Computed values

Calculations on a (100)-oriented surface of γ-TiCu (P4/nmm, tetragonal) (9.2-Å-thick slab) with DFT-PBE (remark: doubtful: it includes the strain energy of another functional's geometry) yield a γ_surf of 1.97 J/m².
With DFT-r2SCAN, we obtain for Al-site Ge (next to 3 P and 1 Sb) in In4Al2P3Sb3 (Cm, monoclinic) (dopant: Ge, 25%) a cell length a of 15.97 Å, a b-axis length of 4.323 Å, a unit-cell parameter c of 10.24 Å, an average distance from the dopant site to its 4 nearest neighbors of 2.617 Å and a relative change in mean atomic volume of 0.664 %.
Experimentally, ZnS (F-43m) has a band gap of 3.7 eV (zincblende, 300 K). Calculations on zincblende zinc sulphide (F-43m, cubic) with GLLB-SC yield a calculated minimum direct energy gap of 3.768 eV.
Calculations on Cd2SnS3 (P2_1/m, monoclinic) with DFT-r2SCAN (remark: doubtful: the gap is so narrow that the bands may be inverted) yield a direction-averaged hole mass m_h (harmonic mean) of 0.589 m_e.
Calculations on Cr (Im-3m) with DFT-PBE (remark: doubtful) yield a density of states within about 0.2 eV of the Fermi energy of 0.701 states/eV per atom and an avg. Fermi velocity v_F of 5.223 10⁵ m/s.
Calculations on a (11-20)-oriented surface of NiFe (P-6m2, hexagonal) (7.4-Å-thick slab) with DFT-PBEsol (remark: doubtful) yield a spin polarization ratio near the Fermi energy of -67.87 %.
Calculations on TiCo4Al (F-43m, cubic) with DFT-PBEsol yield a cell length a of 6.507 Å.
With SevenNet-0 (machine-learned potential), we obtain for ordered Al0.75In1.25O3 (P1, triclinic) a B_0 of 158 GPa.
With RPBE, we obtain for TiNi2Al3 (P-3m1) a density of states within about 0.4 eV of the Fermi energy of 0.767 states/eV per atom.
Calculations on a slab cut parallel to the (100) plane of ThPd2Si2 (about 10 Å thick, with manganese in place of the outermost palladium) with DFT-r2SCAN yield a net spin moment of 0.57 μ_B/atom.
With r2SCAN+rVV10, we obtain for a 2D form of InSbSeTe2 (R3m, rhombohedral) (number of layers: 2) a calculated bandgap of 0.00 eV.
Calculations on Hf2ZrSnO8 (P1, triclinic) with DFT-r2SCAN (remark: doubtful) yield a direction-averaged hole mass m_h (harmonic mean) of 2.634 m_e.
With DFT-PBE, we obtain for a neutral Ni-on-Si antisite defect in TiNiSi2 (P4/mmm, tetragonal) (32 atoms/cell) a density of states within about 0.4 eV of the Fermi energy of 0.548 states/eV per atom.
Calculations on the (010) surface of InSb (Pmmn) (12.2 Å film) with DFT-PBE yield an average nearest-neighbor distance of 2.975 Å, a film thickness measured between the outermost atomic centers of 9.237 Å and a minimum atomic pair distance r_min of 2.963 Å.
Calculations on Ti2GaAl (P4/mmm) with PET-OMat-S (machine-learned potential) yield a V/N of 16.0 Å³ per atom.
With PBE0@PBE, we obtain for a 2D form of ordered Sn0.75Ge0.25S2 (P2/m, monoclinic) (1L) an IP of 7.58 eV.